Relaxed structures from a DFT study of interstitial Cl in GaAlSb2 (P-4m2)

They can include metastable forms and reference structures, such as a clean host or a free molecule. Learned potentials proposed many of the starting structures, and made any amorphous part.

A periodic cell (Al24ClGa24Sb48, charge +1), relaxed in r2SCAN+rVV10:
97
Lattice="8.6766 0 -12.2576 4.3383 13.0149 -6.1288 8.6766 4.3383 12.2576" pbc="T T T"
Ga 12.903 12.848 -18.207
Sb 15.186 13.021 -13.761
Sb 10.864 13.118 -13.76
Sb 10.843 8.794 -13.714
Ga 8.701 4.383 -12.29
Ga 13.026 8.67 -12.218
Ga 13.021 13.02 -12.233
Sb 8.736 2.164 -10.788
Sb 8.74 10.866 -10.775
Sb 8.684 6.518 -10.707
Sb 13.022 6.495 -10.705
Sb 13.023 10.851 -10.721
Sb 17.351 15.186 -10.726
Al 6.569 2.225 -9.222
Al 10.86 2.161 -9.186
Al 10.854 6.499 -9.168
Al 6.512 6.556 -9.191
Al 10.867 10.835 -9.173
Al 15.191 10.876 -9.195
Sb 6.557 4.391 -7.676
Sb 15.168 8.707 -7.671
Sb 15.165 13.04 -7.656
Sb 10.854 4.326 -7.637
Sb 6.533 8.717 -7.606
Sb 10.861 8.67 -7.632
Sb 10.822 12.996 -7.632
Sb 6.52 12.22 -7.202
Ga 8.689 4.323 -6.107
Ga 13.022 4.338 -6.113
Ga 8.72 8.648 -6.083
Ga 13.031 8.672 -6.106
Ga 13.008 13.017 -6.118
Ga 17.33 13.054 -6.146
Ga 8.814 12.818 -5.916
Sb 4.384 2.226 -4.661
Sb 8.661 2.162 -4.574
Sb 4.382 6.522 -4.632
Sb 8.703 6.481 -4.58
Sb 13.042 6.501 -4.581
Sb 13.031 10.846 -4.596
Sb 17.349 10.889 -4.638
Sb 13.004 15.186 -4.603
Sb 17.345 15.205 -4.602
Sb 4.268 10.729 -4.427
Sb 8.763 10.693 -4.408
Al 19.54 11.14 -3.169
Al 10.843 2.191 -3.057
Al 6.527 6.516 -3.056
Al 15.202 10.861 -3.066
Al 15.175 15.184 -3.07
Al 6.489 2.176 -3.027
Al 10.875 6.514 -3.041
Al 15.206 6.524 -3.026
Al 6.511 10.821 -2.987
Al 19.438 15.266 -2.968
Al 10.948 10.797 -2.949
Sb 2.179 4.743 -1.559
Cl 2.26 1.653 -1.475
Sb 10.856 4.348 -1.508
Sb 15.211 4.328 -1.509
Sb 6.52 4.351 -1.514
Sb 6.517 8.651 -1.476
Sb 15.191 8.701 -1.511
Sb 10.835 13.03 -1.527
Sb 15.186 13.024 -1.52
Sb 10.89 8.638 -1.444
Ga 8.688 4.343 0.014
Ga 4.333 4.365 -0.029
Ga 13.027 4.355 0.007
Ga 8.691 8.67 0.033
Ga 8.681 13.016 0.012
Ga 13.004 13.021 -0.024
Ga 17.343 13 0.009
Ga 13.054 8.673 0.057
Sb 4.317 2.147 1.485
Sb 8.69 6.503 1.545
Sb 8.684 10.853 1.53
Sb 13.022 10.877 1.532
Sb 12.974 15.195 1.489
Sb 13.051 6.505 1.551
Al 15.201 15.084 2.883
Al 6.487 2.179 3.045
Al 6.521 6.517 3.08
Al 10.864 6.522 3.067
Al 10.851 10.864 3.066
Al 10.836 15.183 3.075
Sb 6.5 4.341 4.606
Sb 10.848 4.345 4.587
Sb 10.854 8.695 4.598
Sb 10.843 13.025 4.616
Ga 8.689 4.349 6.101
Ga 13.005 4.375 6.102
Ga 8.658 8.723 6.083
Ga 13.058 8.716 6.066
Ga 13.004 13.029 6.14
Sb 8.632 6.548 7.598
Al 10.844 7.132 8.877

A periodic cell (Al24ClGa24Sb48, atomic moments summing to 0.5 μB), relaxed in r2SCAN+rVV10 with forces of up to 0.11 eV/Å left:
97
Lattice="8.6766 0 -12.2576 4.3383 13.0149 -6.1288 8.6766 4.3383 12.2576" pbc="T T T"
Sb 10.845 8.703 -13.779
Sb 15.188 12.993 -13.816
Ga 13.036 8.662 -12.286
Ga 8.68 4.315 -12.239
Ga 13.155 13.033 -12.138
Sb 8.713 6.506 -10.765
Sb 8.664 2.157 -10.699
Sb 13.027 6.509 -10.737
Sb 8.678 10.828 -10.718
Sb 13.007 10.802 -10.745
Sb 17.376 15.167 -10.75
Al 10.849 2.174 -9.196
Al 10.86 6.504 -9.194
Al 10.852 10.838 -9.185
Al 15.179 10.774 -9.242
Al 6.509 10.918 -9.192
Al 6.531 2.393 -9.098
Sb 15.129 12.956 -7.757
Sb 10.856 4.337 -7.65
Sb 6.583 8.727 -7.721
Sb 10.85 13.013 -7.658
Sb 6.522 4.571 -7.621
Sb 10.866 8.668 -7.648
Sb 15.207 8.653 -7.645
Sb 6.504 13.066 -7.631
Sb 6.532 0.93 -6.856
Ga 17.293 12.846 -6.294
Ga 4.346 4.335 -6.113
Ga 13.031 4.328 -6.136
Ga 8.695 4.37 -6.112
Ga 8.699 8.68 -6.126
Ga 13.035 8.658 -6.129
Ga 4.339 12.974 -6.099
Ga 8.685 13.018 -6.132
Ga 13.025 13 -6.144
Sb 4.472 10.672 -4.765
Sb 17.239 14.978 -4.795
Sb 4.341 6.494 -4.601
Sb 8.702 6.524 -4.586
Sb 13.029 6.488 -4.604
Sb 8.702 10.849 -4.606
Sb 13.031 10.833 -4.618
Sb 17.362 10.797 -4.626
Sb 13.022 15.168 -4.618
Sb 4.281 2.208 -4.522
Sb 8.764 2.237 -4.515
Al 19.527 14.756 -3.518
Cl 19.496 16.912 -3.191
Al 6.52 2.171 -3.069
Al 6.518 6.488 -3.07
Al 10.871 6.505 -3.053
Al 15.196 6.465 -3.063
Al 6.522 10.8 -3.079
Al 10.871 10.84 -3.066
Al 15.198 10.811 -3.078
Al 19.519 10.867 -3.064
Al 15.201 15.124 -3.093
Al 10.853 15.172 -3.078
Al 10.93 2.216 -3.003
Sb 6.518 4.33 -1.515
Sb 15.196 4.301 -1.509
Sb 2.16 4.384 -1.494
Sb 10.898 4.37 -1.467
Sb 15.208 8.644 -1.533
Sb 6.534 8.65 -1.528
Sb 10.875 8.673 -1.524
Sb 10.855 13.011 -1.531
Sb 15.179 12.979 -1.534
Ga 4.346 4.339 0.004
Ga 8.693 4.331 -0.001
Ga 13.044 8.636 -0.004
Ga 8.702 8.653 -0.009
Ga 8.675 12.995 -0.022
Ga 13.016 12.998 -0.005
Ga 17.34 13.019 -0.015
Ga 13.058 4.302 0.06
Sb 4.342 2.169 1.522
Sb 8.696 6.494 1.526
Sb 8.685 10.822 1.499
Sb 13.034 10.823 1.494
Sb 13.033 15.171 1.51
Sb 13.066 6.503 1.57
Al 10.863 10.799 3.026
Al 15.222 10.958 2.991
Al 6.523 6.499 3.058
Al 10.871 6.498 3.059
Al 10.864 15.161 3.052
Sb 6.519 4.325 4.59
Sb 10.873 4.3 4.56
Sb 10.861 8.655 4.608
Sb 10.864 12.961 4.553
Ga 13.094 12.882 5.991
Ga 8.703 4.304 6.093
Ga 8.696 8.621 6.134
Ga 12.92 4.347 6.225
Sb 8.682 6.456 7.644
Al 10.795 6.569 9.249

A periodic cell (Al24ClGa24Sb48, charge +1), relaxed in r2SCAN+rVV10:
97
Lattice="8.6766 0 -12.2576 4.3383 13.0149 -6.1288 8.6766 4.3383 12.2576" pbc="T T T"
Sb 10.879 13.046 -13.831
Sb 15.135 13.059 -13.821
Sb 10.826 8.689 -13.748
Ga 8.71 12.985 -12.3
Ga 12.998 8.69 -12.224
Ga 13.006 13.045 -12.247
Sb 8.708 10.838 -10.752
Cl 8.761 0.574 -10.656
Sb 8.682 6.532 -10.686
Sb 13.01 6.521 -10.709
Sb 13.001 10.878 -10.725
Sb 17.321 15.164 -10.739
Sb 8.679 3.033 -10.31
Al 10.848 10.868 -9.172
Al 15.166 10.861 -9.184
Al 10.863 6.536 -9.146
Al 6.399 2.352 -9.034
Al 10.951 2.374 -9.01
Sb 6.53 8.667 -7.675
Sb 6.541 12.97 -7.703
Sb 10.842 8.71 -7.625
Sb 15.157 8.693 -7.644
Sb 10.81 13.04 -7.629
Sb 15.156 13.028 -7.639
Sb 6.411 4.451 -7.468
Sb 10.91 4.486 -7.459
Ga 8.67 8.678 -6.113
Ga 13.009 8.693 -6.102
Ga 8.656 13.008 -6.096
Ga 12.987 13.04 -6.123
Ga 17.328 13.003 -6.138
Ga 8.658 4.379 -6.049
Ga 13.085 4.397 -5.996
Sb 4.33 2.088 -4.578
Sb 8.665 2.188 -4.576
Sb 4.308 10.45 -4.642
Sb 8.654 10.847 -4.589
Sb 12.982 10.879 -4.605
Sb 17.337 10.855 -4.604
Sb 12.991 15.195 -4.58
Sb 17.337 15.162 -4.589
Sb 4.318 6.418 -4.538
Sb 8.67 6.551 -4.544
Sb 13.039 6.571 -4.516
Al 6.462 10.841 -3.09
Al 10.825 10.86 -3.051
Al 15.155 10.867 -3.09
Al 19.498 10.883 -3.059
Al 19.521 15.164 -3.086
Al 6.494 2.181 -3.043
Al 10.839 2.186 -3.037
Al 6.498 6.531 -3.02
Al 10.846 6.53 -3.014
Al 15.227 6.525 -3.034
Al 15.166 15.178 -3.05
Sb 2.231 4.339 -1.574
Sb 15.111 4.296 -1.568
Sb 6.507 4.353 -1.502
Sb 10.843 4.354 -1.485
Sb 6.482 8.709 -1.494
Sb 10.825 8.706 -1.493
Sb 15.139 8.71 -1.534
Sb 10.821 13.026 -1.511
Sb 15.159 13.008 -1.509
Ga 17.375 8.864 -0.194
Ga 8.668 4.342 0.028
Ga 13.004 4.321 0.047
Ga 4.349 4.356 0.024
Ga 8.65 8.679 0.022
Ga 12.989 8.702 0.026
Ga 8.626 13.01 -0.031
Ga 12.99 13.018 0.01
Ga 17.331 13.031 -0.007
Sb 4.301 2.194 1.538
Sb 8.674 6.517 1.547
Sb 13.034 6.529 1.535
Sb 8.645 10.857 1.519
Sb 13.002 10.861 1.546
Sb 13.006 15.189 1.526
Al 10.812 10.825 3.05
Al 10.812 15.132 3.028
Al 15.211 15.154 3.008
Al 6.477 2.181 3.084
Al 6.505 6.513 3.088
Al 10.851 6.503 3.076
Al 15.166 10.831 3.086
Sb 10.853 4.333 4.611
Sb 6.497 4.351 4.633
Sb 10.824 8.673 4.617
Sb 10.809 12.982 4.589
Ga 12.994 16.667 5.764
Ga 13.006 12.727 6.016
Ga 8.679 4.332 6.124
Ga 8.651 8.691 6.117
Ga 12.909 8.612 6.244
Sb 8.666 6.516 7.633
Al 10.814 6.481 9.173

A periodic cell (Al24ClGa24Sb48, charge +1), relaxed in r2SCAN+rVV10:
97
Lattice="8.6766 0 -12.2576 4.3383 13.0149 -6.1288 8.6766 4.3383 12.2576" pbc="T T T"
Sb 10.895 8.662 -13.835
Sb 10.857 13.004 -13.778
Sb 15.183 12.98 -13.758
Ga 8.727 8.711 -12.29
Ga 13.021 8.664 -12.255
Ga 8.608 4.417 -12.161
Ga 13.017 13.001 -12.239
Sb 8.72 10.875 -10.761
Sb 8.671 2.271 -10.686
Sb 13.01 6.509 -10.724
Sb 8.686 6.599 -10.704
Sb 13.017 10.833 -10.723
Sb 17.333 15.2 -10.746
Al 10.848 2.137 -9.162
Al 10.849 6.503 -9.174
Al 10.855 10.821 -9.179
Al 15.185 10.831 -9.181
Al 15.188 15.168 -9.178
Sb 6.563 4.341 -7.703
Sb 6.56 8.732 -7.729
Sb 6.54 13.038 -7.689
Sb 10.843 4.329 -7.65
Sb 10.822 8.665 -7.626
Sb 15.162 8.663 -7.648
Sb 10.858 12.986 -7.639
Sb 15.188 13.001 -7.635
Ga 8.688 4.319 -6.116
Ga 13.006 4.352 -6.126
Ga 8.655 8.689 -6.095
Ga 12.996 8.68 -6.121
Ga 8.684 13.02 -6.132
Ga 13.022 13.001 -6.11
Ga 17.342 13.038 -6.093
Sb 4.343 11.242 -4.66
Sb 4.346 2.155 -4.581
Sb 8.681 2.16 -4.592
Sb 8.632 6.489 -4.602
Sb 12.985 6.523 -4.601
Sb 13.02 10.84 -4.587
Sb 17.356 10.841 -4.606
Sb 8.68 10.864 -4.597
Sb 17.358 15.212 -4.598
Cl 4.577 8.118 -4.548
Sb 13.052 15.128 -4.525
Sb 4.337 5.68 -4.171
Al 10.814 6.493 -3.061
Al 15.155 6.528 -3.072
Al 6.493 10.849 -3.098
Al 10.848 10.834 -3.053
Al 15.189 10.844 -3.05
Al 19.551 15.201 -3.113
Al 6.527 2.136 -3.041
Al 10.852 15.161 -3.032
Al 15.221 15.165 -3.013
Al 6.62 6.308 -2.875
Al 19.408 10.699 -2.928
Sb 6.483 8.644 -1.556
Sb 10.837 4.324 -1.513
Sb 15.164 4.363 -1.548
Sb 10.823 8.663 -1.522
Sb 15.176 8.683 -1.506
Sb 10.843 12.996 -1.5
Sb 15.207 13.002 -1.493
Sb 2.099 4.244 -1.38
Sb 6.579 4.189 -1.347
Ga 17.361 4.63 -0.122
Ga 13.011 4.351 -0.013
Ga 8.647 8.665 -0.014
Ga 12.994 8.667 -0.013
Ga 8.676 13.005 0.019
Ga 13.019 13.019 0.004
Ga 17.367 17.35 -0.023
Ga 4.332 4.308 0.059
Ga 8.754 4.265 0.114
Sb 8.662 6.501 1.524
Sb 13.005 6.51 1.52
Sb 8.669 10.834 1.532
Sb 13.007 10.846 1.508
Sb 13.012 15.19 1.525
Sb 4.34 2.142 1.565
Al 10.829 6.489 3.045
Al 10.854 10.838 3.048
Al 15.163 10.867 3.039
Al 10.82 15.211 3.03
Al 15.223 15.227 2.993
Al 6.502 6.489 3.073
Al 15.171 6.477 3.055
Sb 6.503 4.331 4.619
Sb 10.845 4.348 4.621
Sb 10.792 8.667 4.576
Sb 10.784 13.04 4.567
Ga 13.015 13.707 5.741
Ga 13.023 8.533 5.939
Ga 8.67 4.339 6.136
Ga 8.643 8.667 6.136
Sb 8.658 6.513 7.66
Al 10.833 6.522 9.186

A periodic cell (Al24ClGa24Sb48, charge +1), relaxed in r2SCAN+rVV10:
97
Lattice="8.6766 0 -12.2576 4.3383 13.0149 -6.1288 8.6766 4.3383 12.2576" pbc="T T T"
Sb 10.806 8.642 -13.785
Sb 15.235 13.022 -13.827
Ga 13.014 8.65 -12.322
Ga 13.23 12.971 -12.152
Sb 12.985 10.773 -10.751
Sb 17.338 15.205 -10.76
Sb 8.65 2.184 -10.709
Sb 13.006 6.528 -10.744
Sb 8.675 6.559 -10.744
Sb 8.675 10.878 -10.727
Al 15.166 10.768 -9.265
Al 10.84 2.201 -9.208
Al 10.841 6.532 -9.203
Al 10.833 10.861 -9.181
Al 6.523 2.472 -9.14
Sb 15.066 12.961 -7.798
Sb 10.846 4.364 -7.662
Sb 10.84 8.694 -7.653
Sb 15.182 8.664 -7.661
Sb 6.517 8.772 -7.684
Sb 6.489 4.594 -7.613
Sb 10.828 13.031 -7.646
Sb 6.471 13.061 -7.628
Sb 6.612 0.722 -7.066
Ga 17.256 12.816 -6.385
Ga 8.679 4.412 -6.143
Ga 13.028 4.361 -6.148
Ga 8.668 8.711 -6.141
Ga 13.014 8.698 -6.141
Ga 8.652 13.036 -6.131
Ga 13.008 13.037 -6.135
Ga 4.252 0.143 -5.921
Sb 17.192 14.957 -4.896
Sb 4.381 10.813 -4.68
Sb 17.332 10.817 -4.657
Sb 8.643 2.242 -4.602
Sb 13.007 6.529 -4.621
Sb 4.315 6.555 -4.596
Sb 8.673 6.557 -4.604
Sb 8.673 10.875 -4.608
Sb 13.01 10.87 -4.621
Sb 13.026 15.216 -4.614
Sb 4.26 2.323 -4.466
Al 19.439 14.684 -3.51
Al 10.846 2.198 -3.078
Al 6.498 6.508 -3.082
Al 10.845 6.533 -3.081
Al 15.178 6.498 -3.091
Al 6.505 10.82 -3.073
Al 15.182 10.841 -3.093
Al 19.481 10.829 -3.084
Al 10.848 10.857 -3.077
Al 15.221 15.16 -3.106
Al 6.488 2.2 -3.024
Cl 18.781 16.71 -2.855
Sb 15.191 8.672 -1.553
Sb 15.167 13.014 -1.554
Sb 15.157 4.333 -1.545
Sb 2.12 4.382 -1.48
Sb 6.505 4.372 -1.505
Sb 10.838 4.369 -1.535
Sb 6.525 8.668 -1.534
Sb 10.86 8.689 -1.533
Sb 10.85 13.032 -1.55
Ga 13.006 4.304 -0.009
Ga 4.322 4.357 -0.006
Ga 8.684 4.37 -0.001
Ga 17.297 4.351 -0.002
Ga 8.699 8.678 -0.015
Ga 13.035 8.653 -0.028
Ga 17.309 8.703 0.027
Ga 8.702 13.023 -0.015
Ga 13.006 13.016 -0.028
Ga 17.308 13.053 -0.023
Sb 4.333 2.195 1.514
Sb 8.696 6.53 1.528
Sb 13.049 6.504 1.537
Sb 13.021 10.839 1.471
Sb 8.679 10.85 1.494
Sb 13.012 15.189 1.494
Al 6.508 2.186 3.043
Al 6.51 6.51 3.044
Al 10.863 10.817 3.01
Al 15.174 10.995 3.009
Al 10.836 15.185 3.028
Al 15.164 15.264 3.05
Al 10.872 6.513 3.056
Sb 10.845 12.99 4.528
Sb 6.525 4.348 4.585
Sb 10.931 4.335 4.58
Sb 10.846 8.678 4.592
Ga 8.721 4.317 6.079
Ga 8.675 8.633 6.112
Ga 12.984 8.739 6.142
Ga 13.017 12.998 6.054
Sb 8.67 6.474 7.626
Al 10.753 6.565 9.266

A periodic cell (Al12ClGa12Sb24, charge -1), relaxed in r2SCAN+rVV10:
49
Lattice="-4.3383 -8.6766 -6.1288 4.3383 -8.6766 6.1288 -8.6766 4.3383 6.1288" pbc="T T T"
Al -6.514 -6.632 -3.137
Sb -6.491 -4.389 -1.609
Sb -2.179 -13.007 -1.521
Sb -2.197 -8.642 -1.531
Sb -2.137 -4.305 -1.536
Sb -6.495 -8.645 -1.311
Ga -4.358 -4.356 -0.066
Ga -8.634 -4.323 -0.053
Ga -0.027 -8.657 -0.007
Ga -8.701 -8.651 0.079
Ga -4.304 -8.641 0.096
Sb 0.086 -15.094 1.492
Sb -4.322 -10.837 1.527
Sb -0.019 -10.822 1.5
Sb -8.667 -6.452 1.535
Sb 0.006 -6.493 1.504
Sb -4.3 -6.447 1.529
Sb -8.67 -2.16 1.485
Sb -4.407 -2.237 1.466
Sb 0.094 -2.227 1.495
Cl -2.174 0.019 1.708
Al -6.501 -10.829 3.043
Al -6.481 -6.465 3.043
Al -6.518 -2.183 3.033
Al -2.168 -1.999 3.003
Al -2.17 -10.86 3.065
Al -10.815 -6.495 3.085
Al 2.158 -6.502 3.06
Al -2.15 -6.441 3.067
Al -10.807 -2.124 3.054
Sb -2.215 -8.654 4.528
Sb 2.155 -8.682 4.54
Sb -2.193 -4.237 4.53
Sb -6.454 0.006 4.548
Sb -6.471 -12.996 4.559
Sb -6.514 -8.644 4.554
Sb -6.527 -4.319 4.608
Ga -8.633 -13 6.107
Ga -4.351 -8.668 6.088
Ga -0.069 -8.667 6.087
Ga -8.662 -8.627 6.1
Ga -4.329 -4.32 6.099
Ga -0.065 -4.268 6.079
Ga -8.611 -0.012 6.087
Sb -4.351 -6.501 7.609
Sb -0.072 -6.411 7.58
Sb -4.353 -2.175 7.661
Al -6.515 -6.496 9.144
Al -2.185 -6.477 9.154

A periodic cell (Al12ClGa12Sb24, charge +1), relaxed in HSE06 with forces of up to 0.12 eV/Å left:
49
Lattice="-4.3383 -8.6766 -6.1288 4.3383 -8.6766 6.1288 -8.6766 4.3383 6.1288" pbc="T T T"
Al -6.461 -6.511 -3.076
Al -2.175 -10.841 -2.994
Sb -2.178 -12.999 -1.476
Sb -6.513 -8.65 -1.511
Sb -2.141 -8.642 -1.528
Sb -6.523 -4.353 -1.533
Sb -2.171 -4.332 -1.511
Sb -10.856 -5.155 -1.105
Ga -4.37 -12.984 0.008
Ga 0.009 -13.01 0.012
Ga -8.662 -8.663 0.031
Ga -4.311 -8.618 -0.034
Ga -4.35 -4.297 0
Ga -0.014 -8.699 0.054
Ga -0.049 -4.373 0.079
Ga -8.555 -4.537 0.167
Ga -0.13 -0.198 0.18
Sb 0.048 -15.232 1.496
Sb -4.297 -10.778 1.483
Sb -4.308 -6.455 1.51
Sb -8.694 -2.194 1.49
Sb -4.362 -2.133 1.543
Sb -0.018 -10.872 1.574
Sb 0.019 -6.541 1.582
Sb -8.606 -6.619 1.717
Sb -0.09 -2.3 1.718
Al -6.494 -10.216 2.798
Al 2.157 -10.855 3.099
Al -2.194 -10.825 3.107
Al -2.169 -6.489 3.079
Al 2.183 -6.481 3.127
Al -6.406 -6.203 3.09
Al -10.826 -2.152 3.068
Al -6.543 -2.034 3.06
Al -2.272 -2.187 3.178
Sb -2.17 -8.652 4.606
Sb 2.193 -8.69 4.606
Sb -6.498 -8.289 4.623
Cl -6.411 -11.336 4.721
Sb -2.216 -4.361 4.655
Sb -6.514 -4.122 4.675
Sb -6.533 0.12 4.684
Ga -4.345 -8.688 6.103
Ga 0.015 -8.673 6.108
Ga -4.346 -4.347 6.182
Sb -4.399 -6.54 7.645
Sb 0.07 -6.496 7.611
Sb -4.364 -2.152 7.665
Al -2.159 -6.568 8.98

A periodic cell (Al12ClGa12Sb24, net moment 1 μB), relaxed in HSE06:
49
Lattice="-4.3383 -8.6766 -6.1288 4.3383 -8.6766 6.1288 -8.6766 4.3383 6.1288" pbc="T T T"
Al -2.255 -10.847 -3.006
Al -6.537 -6.353 -3.042
Sb -2.175 -4.376 -1.576
Sb -6.578 -4.178 -1.594
Sb -2.172 -13.035 -1.518
Sb -2.232 -8.662 -1.519
Sb -6.532 -7.705 -0.726
Ga -4.413 -4.476 -0.145
Ga -0.007 -13.059 0.016
Ga -0.043 -8.716 -0.001
Ga -8.696 -4.33 0.007
Ga -0.031 -0.066 0.011
Ga -4.297 -13.003 0.05
Ga -4.265 -8.635 0.15
Sb 0.114 -2.368 1.342
Sb -4.45 -2.359 1.353
Sb -0.032 -15.229 1.533
Sb -0.015 -10.871 1.519
Sb -0.002 -6.545 1.516
Sb -8.689 -2.162 1.512
Sb -4.33 -10.841 1.575
Sb -8.759 -6.448 1.619
Sb -4.278 -6.437 1.633
Al -2.169 -2.589 2.621
Cl -2.171 -0.419 2.916
Al -6.495 -2.256 3.009
Al -10.865 -2.183 3.03
Al 2.151 -10.855 3.061
Al -6.513 -10.842 3.093
Al -2.156 -10.68 3.077
Al -6.521 -6.502 3.069
Al 2.14 -6.536 3.091
Al -2.106 -6.36 3.144
Sb -6.433 -0.064 4.478
Sb -6.532 -13.015 4.611
Sb -6.52 -8.668 4.607
Sb 2.136 -8.708 4.617
Sb -2.161 -8.554 4.62
Sb -6.54 -4.352 4.615
Sb -2.151 -4.218 4.683
Ga -8.595 -0.165 5.965
Ga -4.345 -8.658 6.128
Ga -4.379 -4.323 6.144
Ga -0.013 -8.723 6.171
Ga -4.465 0.013 6.251
Sb -4.349 -6.499 7.659
Sb -0.014 -6.516 7.663
Sb -4.359 -2.184 7.7
Al -2.177 -6.491 9.192

A periodic cell (Al12ClGa12Sb24, charge -1), relaxed in HSE06:
49
Lattice="-4.3383 -8.6766 -6.1288 4.3383 -8.6766 6.1288 -8.6766 4.3383 6.1288" pbc="T T T"
Al -6.525 -6.477 -3.102
Sb -2.186 -12.919 -1.6
Sb -6.458 -8.668 -1.581
Sb -2.159 -4.388 -1.609
Sb -6.474 -4.321 -1.572
Sb -2.157 -8.647 -1.321
Ga -4.326 -12.995 -0.032
Ga -0.057 -12.947 -0.048
Ga -8.615 -8.681 -0.04
Ga -8.634 -4.326 -0.02
Ga -4.301 -4.321 -0.047
Ga -4.363 -8.651 0.076
Ga 0.036 -8.637 0.09
Sb -0.073 -15.092 1.46
Sb -4.351 -10.851 1.536
Sb 0.013 -10.832 1.528
Sb -8.584 -6.561 1.504
Sb -4.331 -6.454 1.538
Sb 0.037 -6.448 1.532
Sb -4.329 -2.156 1.49
Sb -0.071 -2.232 1.47
Sb -8.593 -2.084 1.494
Cl -10.852 -4.32 1.704
Al -2.162 -10.829 3.045
Al -2.145 -6.467 3.041
Al -10.847 -6.34 3.002
Al -10.852 -2.294 2.991
Al -2.18 -2.182 3.036
Al 2.166 -10.861 3.063
Al -6.52 -10.842 3.056
Al -6.476 -6.495 3.086
Al -6.47 -2.124 3.05
Sb -6.518 -13.018 4.538
Sb 2.124 -8.657 4.526
Sb -6.514 -8.672 4.6
Sb -2.174 -8.643 4.552
Sb -6.528 -4.302 4.593
Sb -2.187 -4.323 4.602
Sb -6.477 0.03 4.588
Ga -0.012 -8.663 6.09
Ga 4.275 -8.666 6.087
Ga -4.322 -8.63 6.1
Ga -4.362 -4.321 6.123
Ga -8.7 -0.015 6.061
Sb -4.355 -6.487 7.635
Sb -0.013 -6.497 7.614
Sb -4.336 -2.152 7.632
Al -2.175 -6.495 9.147
Al -6.49 -2.106 9.195

A periodic cell (Al12ClGa12Sb24, charge +1), relaxed in DD-RSH-CAM with forces of up to 0.11 eV/Å left:
49
Lattice="-4.3383 -8.6766 -6.1288 4.3383 -8.6766 6.1288 -8.6766 4.3383 6.1288" pbc="T T T"
Al -6.457 -6.509 -3.076
Al -2.176 -10.839 -2.996
Sb -2.178 -12.996 -1.48
Sb -6.514 -8.648 -1.516
Sb -2.14 -8.64 -1.535
Sb -6.526 -4.351 -1.54
Sb -2.172 -4.332 -1.516
Sb -10.856 -5.158 -1.111
Ga -4.372 -12.985 0.008
Ga -8.663 -8.666 0.033
Ga -4.311 -8.621 -0.034
Ga -4.352 -4.296 -0.002
Ga -0.015 -8.704 0.055
Ga -0.048 -4.373 0.078
Ga -8.557 -4.539 0.165
Ga -0.129 -0.199 0.179
Sb 0.05 -15.234 1.499
Sb -4.299 -10.782 1.492
Sb -4.307 -6.457 1.512
Sb -8.693 -2.198 1.494
Sb -4.364 -2.132 1.548
Sb -0.019 -10.878 1.58
Sb 0.021 -6.544 1.586
Sb -8.605 -6.623 1.726
Sb -0.092 -2.303 1.727
Al -6.494 -10.219 2.805
Al 2.154 -10.854 3.102
Al -2.194 -10.823 3.108
Al -2.168 -6.489 3.077
Al 2.183 -6.477 3.127
Al -6.404 -6.193 3.089
Al -10.825 -2.151 3.066
Al -6.545 -2.027 3.059
Al -2.276 -2.186 3.18
Sb -2.169 -8.65 4.601
Sb 2.197 -8.686 4.597
Sb -6.497 -8.283 4.619
Sb -2.217 -4.364 4.649
Cl -6.413 -11.334 4.727
Sb -6.515 -4.112 4.673
Sb -6.533 0.127 4.676
Ga -8.667 -8.675 6.139
Ga -4.344 -8.692 6.103
Ga 0.018 -8.674 6.106
Ga -4.345 -4.351 6.184
Sb -4.404 -6.545 7.65
Sb 0.076 -6.497 7.614
Sb -4.363 -2.158 7.675
Al -2.158 -6.564 8.971

A periodic cell (Al12ClGa12Sb24, net moment 1 μB), relaxed in DD-RSH-CAM with forces of up to 0.14 eV/Å left:
49
Lattice="-4.3383 -8.6766 -6.1288 4.3383 -8.6766 6.1288 -8.6766 4.3383 6.1288" pbc="T T T"
Al -2.257 -10.847 -3.003
Al -6.537 -6.349 -3.043
Sb -2.174 -4.374 -1.58
Sb -6.58 -4.169 -1.605
Sb -2.17 -13.037 -1.525
Sb -2.232 -8.659 -1.528
Sb -6.533 -7.693 -0.729
Ga -4.416 -4.486 -0.149
Ga -0.006 -13.062 0.015
Ga -0.046 -8.718 0
Ga -8.693 -4.334 0.005
Ga -0.033 -0.068 0.014
Ga -4.294 -13.005 0.051
Ga -4.266 -8.638 0.147
Sb 0.117 -2.372 1.347
Sb -4.451 -2.366 1.356
Sb -0.034 -15.231 1.539
Sb -0.014 -10.874 1.524
Sb -0.005 -6.546 1.524
Sb -8.689 -2.164 1.516
Sb -4.332 -10.843 1.58
Sb -8.76 -6.452 1.624
Sb -4.276 -6.44 1.641
Al -2.169 -2.582 2.623
Cl -2.172 -0.416 2.92
Al -6.495 -2.259 3.008
Al -10.865 -2.18 3.029
Al 2.151 -10.854 3.062
Al -6.513 -10.842 3.095
Al -2.156 -10.671 3.073
Al -6.522 -6.503 3.066
Al 2.14 -6.538 3.09
Al -2.105 -6.351 3.15
Sb -6.429 -0.064 4.464
Sb -6.534 -13.014 4.609
Sb -6.519 -8.666 4.601
Sb 2.135 -8.707 4.613
Sb -2.158 -8.547 4.617
Sb -6.543 -4.354 4.609
Sb -2.149 -4.207 4.685
Ga -8.591 -0.17 5.961
Ga -4.344 -8.66 6.127
Ga -4.381 -4.324 6.143
Ga -0.012 -8.726 6.175
Ga -4.467 0.009 6.249
Sb -4.35 -6.5 7.664
Sb -0.014 -6.518 7.67
Sb -4.357 -2.187 7.707
Al -2.178 -6.487 9.191
